First-principles data

[HSE06 hybrid DFT] ZnMoN2 (R3m): theoretical smallest direct band-gap energy E_g,dir = 2.48 eV
[r2SCAN meta-GGA] V2FeBe3 (P63/mmc): bulk modulus = 144 GPa
[rev-vdW-DF2] PtTe2Br6 (P-1): V/N = 32.9 Å³ per atom
[r²SCAN+rVV10] Cs2CoMnF6 (I4/mmm): theoretical E_g = 1.57 eV
[r2SCAN meta-GGA] SrLaFeN2 (P4/nmm): ρ_calc = 5.67 g/cm³, energy relative to competing phases = 46 meV/atom, E_coh = 4.93 eV atom⁻¹, total density of states (TDOS) at E_F = 0.12 per eV per atom
[DFT (PBE)] Li3YSb2 (P-3m1), no spin: ρ_calc = 4.59 g/cm³, E_coh = 3.24 eV atom⁻¹, total density of states (TDOS) at E_F = 0.05 per eV per atom
[an optimally tuned hybrid (PBE-based, with a spin-orbit correction)] LiSrAs (P-62m): theoretical E_g^dir − E_g (optimally tuned hybrid) = 0.00 eV
[r2SCAN meta-GGA] B2 HfIr: ΔH_f = -0.93 eV atom⁻¹; vs observed: HfIr (phase not stated): formation enthalpy = -196.1 kJ/mol, or -1.016 eV/atom (crystal structure not reported)
[r2SCAN meta-GGA] LaCu4Ga2 (I4/mmm): ΔH_f = -0.25 eV atom⁻¹
[r²SCAN+D4] OH2I2 (Cm): ΔH_f = -0.54 eV atom⁻¹
[DFT (PBE)] Ta2Ni2Os (P4/mmm): magnetic moment = 0.00 μB per atom
[r2SCAN meta-GGA] Mn3CoGa (P213): ΔH_f = -0.15 eV atom⁻¹
[r²SCAN+rVV10] NaBiCl4 (I41/a): magnetic moment = 0.00 μB per atom
[r2SCAN meta-GGA] NbAl5 (P4/nmm): ρ_calc = 3.96 g/cm³, E_coh = 4.33 eV atom⁻¹, total density of states (TDOS) at E_F = 0.259 per eV per atom
[r2SCAN meta-GGA] Ni5Be4B (C2/m): ΔH_f = -0.38 eV atom⁻¹
[r2SCAN meta-GGA] Lu2MgS4 thiospinel: ΔH_f = -2.15 eV atom⁻¹